With r2SCAN molecular dynamics, we obtain for one impact of a neutral 50 eV Xe atom on adsorbate-free monoclinic HfO2(-111) (incidence along the normal, b = 1.69 Å to O at the top and b = 0.10 Å to Hf at depth 0.9 Å below the top, aimed 0.1 Å from the highest Hf atom, slab at 0 K, depths referenced to the host's highest atom, positive below, negative above) (remark: one trajectory, not a mean) a slab kinetic energy at 1.3 fs of 0.00 eV, a slab kinetic energy at 8.9 fs of 0.00 eV, a slab kinetic energy at 16.5 fs of 0.00 eV, a slab kinetic energy at 24.1 fs of 0.04 eV, a slab kinetic energy at 31.9 fs of 0.38 eV and a slab kinetic energy at 41.3 fs of 9.90 eV. Calculations on one impact of a neutral 50 eV Ar atom on Br/Si(100)-(2×1) (two Br per dimer, one on each atom) (θ = 75°, impact parameters 1.18 Å to Br at 2.1 Å above the top and 0.66 Å to Br at 2.1 Å above the top, T = 0 K, depth z positive into the slab from the highest host atom, z < 0 above it) with r2SCAN molecular dynamics (remark: one trajectory, not a mean) yield a slab kinetic energy at 164.8 fs of 1.04 eV and a slab kinetic energy at 205.3 fs of 1.67 eV.